Simulation summary

HgK2Po (Fm-3m, No. 225) | DFT-HSE06 | computed band gap 2.01 eV
Os2MgO6 (P42/mnm, No. 136) | DFT-HSE06 | computed band gap 1.51 eV
aluminium orthophosphate (AlPO4) (P21, No. 4) | DFT-HSE06 | computed band gap 7.43 eV [lab value: AlPO4 (phase not stated): optical gap 8.1 eV]
MnGa2MoO8 (Cmmm) | DFT-HSE06 | computed band gap 1.85 eV
V2MgCl6 (C2/m, No. 12) | r2SCAN+U+rVV10 | computed band gap 3.27 eV
PtNaKF6 (P312, No. 149) | DFT-HSE06 | computed band gap 5.07 eV
GaMnCuTe4 (P4122, No. 91) | DFT-HSE06 | computed band gap 0.00 eV
C6H9CdCl2N3S (P-1) | DFT-HSE06 | computed band gap 4.21 eV
C7H10N2O (Pca21, No. 29) | r2SCAN+rVV10 | computed band gap 3.12 eV
Ag2Au2Ge (C2/m) | DFT-HSE06 | computed band gap 0.00 eV
C34H26F2N10O4Pd (P-1, No. 2) | DFT-HSE06 | computed band gap 2.12 eV
GaInRb2Br6 (Fm-3m, No. 225) | DFT-HSE06 | computed band gap 1.21 eV
Zn2Ni3B (C2/m, No. 12) | DFT-r2SCAN | computed band gap 0.00 eV
Au3PdZr2 (P4mm, No. 99) | DFT-r2SCAN | computed band gap 0.00 eV
Fe2Ca3O5Br2 (I4/mmm, No. 139) | DFT-HSE06 | computed band gap 3.69 eV
Pd6In2H (Fm-3m) | DFT-r2SCAN | computed band gap 0.00 eV
NaInPu2Cl8 (P2/m) | DFT-HSE06 | computed band gap 2.61 eV
Cd2MgS3 (Imm2, No. 44) | DFT-HSE06 | computed band gap 2.78 eV
V7Se12 (C2/m, No. 12) | DFT-HSE06 | computed band gap 0.00 eV
TcHgTl2Cl8 (P-1, No. 2) | DFT-HSE06 | computed band gap 2.78 eV
MgTlNaCl6 (P-31c, No. 163) | DFT-HSE06 | computed band gap 3.74 eV
PuLi5O6 (C2/m, No. 12) | DFT-HSE06 | computed band gap 3.06 eV
Fe2LaBa2O7 (I4/mmm, No. 139) | DFT-HSE06 | computed band gap 0.00 eV
InLaCa (P63/mmc, No. 194) | DFT-r2SCAN | computed band gap 0.00 eV